Simulation summary

compound; space group; method; result
CoSrGe; P4/nmm; r2SCAN+rVV10; "field gradient Vzz (Sr) -2.41 ×10²¹ V/m²; field gradient's asymmetry (Sr) 0.26; quadrupole coupling size (Sr) 17.8 MHz; highest NQR line (Sr) 2.94 MHz; field gradient Vzz (Co) 1.40 ×10²¹ V/m²; field gradient's asymmetry (Co) 0.96"
MnFeSi4; P4/mmm; r2SCAN; "field gradient Vzz (Mn) 0.29 ×10²¹ V/m²; field gradient's asymmetry (Mn) 0.00; quadrupole coupling size (Mn) 2.31 MHz; highest NQR line (Mn) 0.693 MHz; field gradient Vzz (Fe) -5.94 ×10²¹ V/m²; field gradient's asymmetry (Fe) 0.00"
GdBiO4; P21/c; r2SCAN; "mean Bader charge (Gd) 2.22 e; mean Bader charge (Bi) 2.62 e; mean Bader charge (O) -1.21 e"
Cu2SiSe2S; Cmc21; r2SCAN; "hole mass (along a) 0.53 m_e; hole mass (along b) 0.91 m_e; hole mass (along c) 1.2 m_e"
Ca2Pd3Cu; R-3m; r2SCAN; "permittivity at 633 nm (ε1) -5.1; permittivity at 633 nm (ε2) 18"
LiYbGaF6; P-31c; r2SCAN; field gradient's asymmetry (F) 0.35
SnNi2SrSb; P4/nmm; r2SCAN; "electrons per atom (filled shells, Sb 5s) 1.7; band centre from the Fermi level (filled shells, Sb 5s) -9.96 eV; electrons per atom (filled shells, Sb 5p) 4.0; band centre from the Fermi level (filled shells, Sb 5p) -3.41 eV"
NpCa3Na2O6; C2/m; r2SCAN; "energy above hull 0.0 meV/atom; cohesive energy 5.43 eV/atom; density 5.03 g/cm³; formation energy with spin-orbit coupling -2.944 eV/atom"
Cu2UGe2; I4/mmm; r2SCAN; "electrons per atom (filled shells, Ge 4s) 1.3; band centre from the Fermi level (filled shells, Ge 4s) -9.33 eV; electrons per atom (filled shells, Ge 4p) 3.1; band centre from the Fermi level (filled shells, Ge 4p) -3.51 eV"
Rb3TlPu2O9; P-3m1; r2SCAN; sizes of spin moments (with spin-orbit coupling, Pu) 1.18 μB
CsFeS2; Immm; r2SCAN+rVV10; distance to the next valence band of its spin 0.06 eV
NaMgBr2Cl; Cmcm; r2SCAN; "electrons per atom (filled shells, Br 4p) 5.7; band centre from the valence band top (filled shells, Br 4p) -1.36 eV; electrons per atom (filled shells, Cl 3p) 5.8; band centre from the valence band top (filled shells, Cl 3p) -1.96 eV"
InTi4AsN2; P-6m2; r2SCAN; "states at the Fermi level per eV per atom of its element (Ti 3d) 0.82; states at the Fermi level per eV per atom of its element (In 5s) 0.020; states at the Fermi level per eV per atom of its element (In 5p) 0.18; states at the Fermi level per eV per atom of its element (As 4s) 0.010; states at the Fermi level per eV per atom of its element (As 4p) 0.052; states at the Fermi level per eV per atom of its element (N 2p) 0.039"
MnCaCl6; C2; r2SCAN+U+rVV10; "hole mass within layers 7.5 m_e; hole density of states mass 5.8 m_e; effective density of valence states at 300 K 3.5e+20 per cm³; distance to the next valence band of its spin 0.10 eV; distance to the valence top of the other spin 0.06 eV"
FeCuKCl5; C2/c; HSE06; theoretical band gap 0.9 eV
Cu4RbS3; P4/mmm; r2SCAN; "plasma frequency 2.12 eV; rms Fermi velocity 2.63 ×10⁵ m/s; resistivity times mean free path 29.9 ×10⁻¹⁶ Ω m²; lowest plasma frequency 0.96 eV; highest plasma frequency 2.51 eV; resistivity times mean free path along best axis 21.9 ×10⁻¹⁶ Ω m²"